First-principles data

MS-PBEl run on SrAs2Se4 (space group P1) finished: V/N = 31.8 Å³ per atom
MACE-MPA-0 (machine-learned potential) run on Fe5Rh intermetallic (space group C2/m) (remark: without LO-TO splitting) finished: highest-frequency Γ mode without LO–TO splitting = 256 1/cm
vdW-DF run on KNaAu2Te2 (space group Amm2) finished: V/N = 34.0 Å³ per atom
LDA (VWN) run on Si3Ge2Sn (space group I-4m2), +1.2% uniaxial strain along [001] finished: theoretical Eg^dir = 0.168 eV
DFT-PBEsol run on Ni6In5Sn (space group R32), +2.25% shear strain between [0001] and [1-100] finished: softest optical mode frequency at q = 0 (negative if unstable) = 64.26 1/cm
DFT-r2SCAN run on Ga2Al2AsBi3 (space group P3m1) (remark: without LO-TO splitting) finished: highest-frequency Γ mode without LO–TO splitting = 303 1/cm
DFT (LDA) run on IrPS (space group P2_13), +3.6% uniaxial strain along [001], other dimensions held finished: theoretical electronic band gap = 1.78 eV
rev-vdW-DF2 run on Ga2Cu2Se3Te (space group C2) finished: enthalpy of formation = -0.40 eV per atom
HISS run on magnesium zirconium nitride MgZr3N (space group Pmmm), -3.6% uniaxial strain along [100] finished: softest optical mode frequency at q = 0 (negative if unstable) = 143.9 1/cm
r²SCAN+SOC run on IrCuGaAl intermetallic (space group Cmme) finished: enthalpy of formation = -0.54 eV per atom
vdW-DF-cx run on nickel platinum germanide NiPtGe (space group F-43m), on the lattice of PdPtGe finished: electronic density of states near the Fermi level (within about 0.2 eV) = 0.658 states/eV per atom, average Fermi velocity = 4.642 10⁵ m/s, highest spin magnetic moment among all atomic sites = 0.000 μB
RPA@r²SCAN run on AuYSO (space group Cm) (remark: doubtful: it includes the strain energy of another functional's geometry) finished: formation energy referenced to the R-3m phases of YAuO2 and YAuS2 = 29.74 meV atom⁻¹